We ran transition-state theory on HSE06-D3(BJ)//r2SCAN+rVV10 on the reaction O-[C5H13O2Si]* + Ru(EtCp)2 → O-Ru(EtCp)* + [C5H13O2Si]EtCp (Ru(EtCp)2 = bis(ethylcyclopentadienyl)ruthenium) at a full inhibitor layer of trimethoxy(propyl)silane (bound by Si(nPr)(OMe)3 + H* → SiC5H13O2* + CH4O; 2.8 per nm²) on amorphous SiO₂ surface with an OH density of 4.1 nm⁻² (1.45 nm² cell, gas at 10 Pa) (remark: not checked against measurements; from a constrained structure, not a true saddle; one patch of a glass that a learned potential made; the final products' energy is unknown; the slab has a lower form; with estimated vibrations) and found that its log₁₀ of the net reaction rate per surface site (s⁻¹) at 150 °C, side reactions ignored is -69.0, its log₁₀ of the net reaction rate per surface site (s⁻¹) at 250 °C, side reactions ignored is -56.5 and its log₁₀ of the net reaction rate per surface site (s⁻¹) at 350 °C, side reactions ignored is -47.9.
When the reaction C5H7O2* + H2 → Hacac + H* at a full inhibitor layer of acetylacetone (enol) (bound by Hacac + NH2* → C5H7O2* + NH3; 3.4 per nm²) on amorphous Si₃N₄ with 4.3×10¹⁴ cm⁻² NH₂ and 4.3×10¹⁴ cm⁻² NH (1.16 nm² cell, gas at 10 Pa) is calculated with transition-state theory on optB88-vdW//r2SCAN+rVV10 (remark: r2SCAN+rVV10 missed its lab check on layers' densities and losses; a higher saddle may lie on the way; its edge-sharing tetrahedra may be unusually reactive; one patch of a glass that a learned potential made; the loss may only thin the layer; the slab has a lower form), the log₁₀ of the net reaction rate per surface site (s⁻¹) at 150 °C, side reactions ignored is -21.4, the log₁₀ of the net reaction rate per surface site (s⁻¹) at 250 °C, side reactions ignored is -16.8, the log₁₀ of the net reaction rate per surface site (s⁻¹) at 350 °C, side reactions ignored is -13.7 and the log₁₀ of the net reaction rate per surface site (s⁻¹) at 450 °C, side reactions ignored is -11.4.